Computed values

A Sc substitutional on Zr in baddeleyite (zirconium oxide) (charge +1, spin 1, about C1 symmetry, nucleus: O with 1 Sc at 2.19 Å and 2 Zr at 2.19 to 2.30 Å, 2.73 Å from the atom with the most spin) was studied in HSE06 hybrid DFT (remark: a lower, rearranged state exists), where its smallest-magnitude principal value of the ¹⁷O hyperfine tensor equals 28.5 MHz, its oxygen-17 hyperfine interaction tensor eigenvalue with the middle absolute value equals 36.8 MHz, its principal component of A(¹⁷O) with the largest absolute value equals -143 MHz and its core contribution to the ¹⁷O Fermi contact term equals 53.2 MHz.
Within r2SCAN meta-GGA, an O atom (bonded to 2 In and 1 Ga; 2.90 Å from the defect) at an O vacancy (charge +2; the missing O was bonded to 1 In, 1 Ga and 2 Zn; nearest metals Zn at 1.9 Å, Ga at 2.0 Å, Zn at 2.4 Å, In at 2.5 Å and Ga at 3.2 Å) in a-InGaZnO₄ (remark: not checked against measurements; a learned potential made the glass; without the cell's charged background, about 0.2 eV higher per unit of positive charge; with the core hole its sign may differ) is found to have an initial-state O 1s binding energy relative to the average for oxygen in the defect-free film of 0.04 eV and an initial-state oxygen 1s core-electron binding energy minus that of the same atom without the defect of 0.14 eV.
gaseous MnCp(CO)(OH2) (name: aqua(carbonyl)(cyclopentadienyl)manganese) was studied in G0W0@ωB97X-D3(BJ)//ωB97X-D3(BJ) (remark: not checked against measurements; a ground state's spin is unsure), where its binding energy of the occupied level numbered 19 from the HOMO, degenerate sets counted once equals 17.6 eV, its binding energy of the occupied level numbered 20 from the HOMO, degenerate sets counted once equals 17.7 eV, its binding energy of the occupied level numbered 21 from the HOMO, degenerate sets counted once equals 17.9 eV, its binding energy of the occupied level numbered 22 from the HOMO, degenerate sets counted once equals 20.1 eV, its binding energy of the occupied level numbered 23 from the HOMO, degenerate sets counted once equals 22.1 eV and its binding energy of the occupied level numbered 24 from the HOMO, degenerate sets counted once equals 26.6 eV.
The Si-C pair (Si_N–C_N) in β-trisilicon tetranitride (charge +1, spin 1/2, on the N site with 3 Si at a mean 1.73 Å and the N site with 3 Si at a mean 1.73 Å, about C1 symmetry, nucleus: Si with 3 N at 1.73 to 1.76 Å and 1 C at 1.86 Å, 2.88 Å from the atom with the most spin) was studied in DD-PBE0 on HSE06 geometries (remark: this charge is never the stable one), where its site spin magnetisation (Voronoi-cell integration) equals 0.009 electrons.